Computed values

| Compound | Space group | Theory | Hole effective mass along the b axis [mₑ] | mh at 17° to the (100) plane normal [mₑ] |
|---|---|---|---|---|
| C6H10N3O11P2Tb | C2/c, monoclinic | r2SCAN+rVV10 | 5.2 | 26 |